ordered In₀.₅Al₀.₅P₀.₇₅As₀.₂₅ [R3m, No. 160], -1.5% biaxial strain in the (0001) plane by HSE06 (remark: without LO-TO splitting) => highest phonon wavenumber at q = 0 (without LO–TO splitting) 449 cm-1
Zn₆Zr [Fm3̄m, No. 225] by r2SCAN => cell volume per atom 18.2 Å³/atom
Mo₃Nb₂ [R3̄m, No. 166], at 6 GPa by TM => calculated energy band gap 0.00 eV
ordered LiTaSe₀.₅S₁.₅ [P3m1, No. 156] by DD-RSH-CAM+SOC => calculated minimum direct band gap 1.564 eV
ordered Cs₀.₅Rb₀.₅KAuSb [Pm, No. 6] by PET-MAD-S 1.6 (machine-learned potential) => cell volume per atom 37.2 Å³/atom
LaScCN2O2 [P3m1] by WC (remark: doubtful) => orientationally averaged effective hole mass (harmonic average) 1.366 mₑ
Sn₂SrSb₂ [C2/m, No. 12] by HSE06 => cell volume per atom 32.6 Å³/atom
InTi₂LuC [P4/mmm, No. 123], on the lattice of ScTi2InC by r2SCAN => lowest ω_opt(Γ) (< 0 if imaginary) 119.2 cm-1
Al₇Nb [Fm3̄m, No. 225] by PBEsol (remark: without LO-TO splitting) => highest phonon wavenumber at q = 0 (without LO–TO splitting) 333 cm-1
Ni₃Co [R3̄m, No. 166], +0.8% biaxial strain in the (0001) plane by EAM (force field) => cell volume per atom 11.2 Å³/atom
InGaN2 [P-4m2] by PBEsol => incompressibility 158 GPa
YScV2O8 [I-4] by mBJ (remark: doubtful) => orientationally averaged effective hole mass (harmonic average) 2.304 mₑ
WMgS₄ [P2/c, No. 13], -1.5% biaxial strain in the (100) plane by PBEsol (remark: without LO-TO splitting) => highest phonon wavenumber at q = 0 (without LO–TO splitting) 451 cm-1
AlMn₂Mo [Fm3̄m, No. 225], -4.5% biaxial strain in the (001) plane by MACE-MPA-0 (machine-learned potential) (remark: without LO-TO splitting) => highest phonon wavenumber at q = 0 (without LO–TO splitting) 372 cm-1
CuAgCaSi₂ [I4̄m2, No. 119] by HISS => density of states within about 0.2 eV of the Fermi energy 0.239 states/eV per atom, arithmetic mean of the Voigt and Reuss shear moduli 50.48 GPa, Young's modulus E in the Hill approximation 126.8 GPa, elastic constant C11 149.4 GPa, elastic constant C12 36.74 GPa, elastic constant C13 61.40 GPa
WRuNi2 [P4/mmm] by r2SCAN => ρ 13.38 g/cc, avg. NN distance r_NN 2.570 Å, unit-cell parameter a 3.635 Å, lattice parameter c 3.779 Å, shortest W nearest-neighbor distance 2.570 Å
chalcopyrite AgAlSe2 [I-42d] by r2SCAN => elastic constant C44 21.47 GPa, ν_H 0.365, polycrystalline P-wave velocity 4.104 km/s, S-wave velocity of the polycrystalline material 1.893 km/s, Debye temperature derived from elastic moduli 218.4 K
BiAu₆In₃Sb₂ [P1, No. 1] by HSE06 => formation energy per atom -0.10 eV per atom
TaWRu4Pt2 [C2/m] by PET-MAD-S 1.6 (machine-learned potential) => formation energy per atom -0.30 eV per atom
ZnPt₂TiLa [I4̄m2, No. 119], +2.25% biaxial strain in the (100) plane, other dimensions held by LDA => density of states within about 0.2 eV of the Fermi energy 1.149 states/eV per atom
InAl2As3 [I-4m2] by DD-r2SCANH => calculated minimum direct band gap 1.987 eV
A15 Cr₃Si, -3.6% biaxial strain in the (001) plane, other dimensions held by HSE06 => calculated energy band gap 0.00 eV; vs experiment: unstrained Cr3Si (A15, Pm-3n): band gap = 0 eV (metallic, no gap)
Al₄GeHfO₁₀ [Amm2, No. 38], at 10 GPa by PBEsol => cell volume per atom 10.0 Å³/atom
RbMg4SbBi2 [P4/mmm], on the lattice of CsMg4SbBi2 by r2SCAN => lowest ω_opt(Γ) (< 0 if imaginary) 36.41 cm-1
FrCs2I3Cl6 [C2/m] by r2SCAN (remark: without LO-TO splitting) => highest phonon wavenumber at q = 0 (without LO–TO splitting) 262 cm-1
InTi [Pnma, No. 62] by r2SCAN => ρ 7.044 g/cc, avg. NN distance r_NN 2.853 Å, unit-cell parameter a 5.503 Å, cell parameter along the b axis 4.852 Å, lattice parameter c 5.745 Å, average nearest-neighbor distance at the 2-coordinate In site 2.863 Å
ordered Ga₀.₈Al₀.₂P₀.₄As₀.₆ [R3m, No. 160], -1.5% biaxial strain in the (0001) plane by r2SCAN => ΔE vs. the undeformed cell 5.861 meV per atom, ⟨σ_∥⟩ (tension positive) -2.947 GPa
AlTiC₂ [P4/mmm, No. 123] by HSE06 => formation energy per atom -0.10 eV per atom
Cd2Mg2SeTe3 [P3m1], +3% shear strain between [1-100] and [11-20] by PBEsol (remark: doubtful) => mean electronic dielectric constant ε_∞ 6.767, n_∞ (orientational average) 2.601
ordered CdSe₀.₅Te₀.₅ [I4̄2d, No. 122] by bond-order (force field) (remark: without LO-TO splitting) => highest phonon wavenumber at q = 0 (without LO–TO splitting) 221 cm-1
SnAs₂Se₄ [R3̄m, No. 166] by r2SCAN+rVV10 => effective mass of electrons 0.16 mₑ
CrB-type NiB by r2SCAN => density of states within about 0.2 eV of the Fermi energy 0.270 states/eV per atom, mean carrier speed at the Fermi energy 4.831 10⁵ m/s